At the PBEsol ΔSCF on r2SCAN geometries level, N on the P site paired with S on the P site (N_P–S_P) in zincblende GaP [F-43m, cubic] (charge +1, atom: Ga with 1 N at 2.02 Å, 2 P at 2.37 Å and 1 S at 2.52 Å, 2.0 Å from the defect) (remark: such values missed their lab check, which had only other elements; one k-point can split like atoms by about 0.3 eV) shows a core-level Ga 2p binding-energy shift (relative to the perfect crystal) of 0.85 eV.
According to LAK ΔSCF on r2SCAN geometries, a Ga atom (neighbours O at 1.81, 1.84, 1.87 and 1.88 Å; nearest metal Zn at 2.68 Å) in amorphous gallium zinc oxide with an atomic Ga:Zn ratio of 1:2 (quenched, defect-free, sample ID 6) (remark: not checked against measurements; a learned potential made the glass) has a core-level Ga 2p binding-energy shift (relative to its element's mean in the defect-free film) of 0.14 eV.
At the r2SCAN ΔSCF level, a Ga atom (with a share of the trapped electrons; neighbours O at 1.88, 1.96 and 2.01 Å; nearest metal Ga at 2.50 Å; 3.27 Å from the defect) at interstitial H (charge -1; as a hydroxyl; nearest metals Ga at 2.4 Å, Ga at 2.4 Å, Ga at 2.5 Å, Ga at 3.0 Å and Ga at 3.2 Å) in amorphous-phase Ga2O3 (remark: not checked against measurements; a learned potential made the glass; metals trap two of the electrons; without the cell's charged background, about 0.2 eV higher per unit of positive charge) shows a core-level Ga 2p binding-energy shift (relative to its element's mean in the defect-free film) of -0.71 eV.
According to LAK ΔSCF on r2SCAN geometries, a Ga atom (neighbours O at 1.94, 1.95, 1.98, 1.98 and 1.99 Å; H at 1.83 Å; nearest metal In at 2.86 Å; 1.83 Å from the defect) at an O vacancy holding one H (charge +1; as H on metal; the missing O was bonded to 2 In and 1 Ga; nearest metals In at 1.9 Å, Ga at 2.0 Å, In at 2.5 Å, In at 3.4 Å and In at 3.4 Å) in amorphous In-Ga oxide (In:Ga = 2:1) (remark: not checked against measurements; a learned potential made the glass; without the cell's charged background, about 0.2 eV higher per unit of positive charge) has a core-level Ga 2p binding-energy shift (relative to its element's mean in the defect-free film) of -0.33 eV.
According to HSE06 ΔSCF on r2SCAN geometries, a Ga atom (neighbours O at 1.84, 1.84 and 1.85 Å; H at 1.67 Å; nearest metal Zn at 3.04 Å; 1.67 Å from the defect) at an O vacancy holding one H (charge +1; as H on metal; the missing O was bonded to 1 Ga and 2 Zn; nearest metals Ga at 1.7 Å, Zn at 1.9 Å, Zn at 2.1 Å, Ga at 3.2 Å and Zn at 3.2 Å) in amorphous gallium zinc oxide with an atomic Ga:Zn ratio of 1:5 (remark: not checked against measurements; a learned potential made the glass; without the cell's charged background, about 0.2 eV higher per unit of positive charge) has a core-level Ga 2p binding-energy shift (relative to its element's mean in the defect-free film) of 0.51 eV.
At the r2SCAN ΔSCF level, a Ga atom (neighbours O at 1.82, 1.85, 1.85 and 1.87 Å; nearest metal Ga at 3.06 Å) in amorphous indium gallium zinc oxide with an atomic ratio of In:Ga:Zn = 1:1:2 (quenched, defect-free, sample ID 7) (remark: not checked against measurements; a learned potential made the glass) shows a core-level Ga 2p binding-energy shift (relative to its element's mean in the defect-free film) of -0.02 eV.
At the HSE06 ΔSCF on r2SCAN geometries level, a Ga atom (neighbours O at 1.84, 1.86, 1.97 and 2.06 Å; H at 1.66 Å; nearest metal In at 3.20 Å; 1.66 Å from the defect) at an O vacancy with one H 3.9 Å away (charge -1; as H on metal; the missing O was bonded to 1 In, 2 Ga and 1 Zn; the metals nearest to the vacant site are Ga at 1.8 Å, In at 2.0 Å, In at 2.2 Å, Zn at 2.5 Å and In at 3.2 Å) in amorphous In-Ga-Zn oxide (In:Ga:Zn = 1:2:1) (remark: not checked against measurements; a learned potential made the glass; the structure isn't a minimum in HSE06; metals trap two of the electrons, and in HSE06 such forms are almost never as stable as charge +1; without the cell's charged background, about 0.2 eV higher per unit of positive charge) shows a core-level Ga 2p binding-energy shift (relative to its element's mean in the defect-free film) of -0.39 eV.
At the r2SCAN ΔSCF on HSE06 geometries level, a Ga atom (bonded to 1 H at 1.55 Å and 3 N at 1.98 to 1.99 Å; bonded to the added H; 0.7 Å into the Al0.25Ga0.75N from the interface at the metal face (0001) of Al0.25Ga0.75N) at interstitial H (charge -1; 0.9 Å into the amorphous Si3N4 from the interface at the metal face (0001) of Al0.25Ga0.75N) in a stack of Al0.25Ga0.75N with Si3N4 films on its polar faces (remark: atoms' shifts narrowly missed their lab check; one small model of the interface; a bond of the stack has broken) shows a core-level Ga 2p binding-energy shift (relative to the same atom without the defect) of -0.69 eV.